crystal & case & method & remark & result \\
\hline
tungsten at the Σ7 (321)[-111] symmetric tilt grain boundary in fcc iridium & solute swapped for an Ir atom 2.0 Å from the plane of the boundary, one per 0.83 nm² of boundary area & r2SCAN & this method missed its lab check & segregation energy from a substitutional site in bulk Ir (negative if bound) 0.03 eV \\
Si at the coincidence interface of Ir(111) with bcc Ta(110) & A = 0.77 nm² per solute, coincidence lattice of 6:5 surface meshes, azimuthal rotation 19.5°, Ta strained by 0.8% and -1.3% & PBEsol & not checked against measurements; an idealized interface, with no sites tried inside the Ta & segregation energy from a substitutional site in bulk Ir (negative if bound) (most stable site) -0.24 eV \\
Co at the coincidence interface of Ir(111) with Ti(0001) & one solute atom per 1.02 nm², matched at 16:13 surface cells, rotated by 13.9°, Ti strained by 2.7% and 2.7% & PBEsol & not checked against measurements; an idealized interface, with no sites tried inside the Ti; the interface's composition is only metastable; a lower structure may exist & segregation energy from a substitutional site in bulk Ir (negative if bound) (most stable site) -0.15 eV \\
Cu at the coherent interface of Ir(111) with Ru(0001) & one solute atom per 0.77 nm², matched at 1:1 surface cells, rotated by 0°, Ru strained by 0.5% and 0.5% & r2SCAN & not checked against measurements; an idealized interface, with no sites tried inside the Ru & segregation energy from a substitutional site in bulk Ir (negative if bound) (most stable site) -0.04 eV \\